With r2SCAN+U, we obtain for MnGa$_{2}$O$_{4}$ (space group No. 227) a Bader volume averaged over Mn sites of 11.9 Å3, a Bader volume averaged over Ga sites of 7.1 Å3 and a Bader volume averaged over O sites of 12.4 Å3. With r²SCAN, we obtain for TlBO2 (space group P41) a band-gap shift per unit pressure of -35.5 meV/GPa, a calculated band gap volume deformation potential of 0.67 eV, a calculated slope of the minimum direct gap vs. ln(V/V$_{0}$) of 0.67 eV and a bulk modulus (K) of 18.8 GPa. With r2SCAN+rVV10, we obtain for Ba$_{4}$SI$_{4}$ (space group No. 12) an interband ε$_{2}$ at 3 eV of 0.40 and an interband ε$_{2}$ at 5 eV of 2.2. Calculations on Na3Er3ThTe8 (space group R-3m) with r2SCAN+rVV10 yield an energy separation ΔE to the next valence band of 0.00 eV.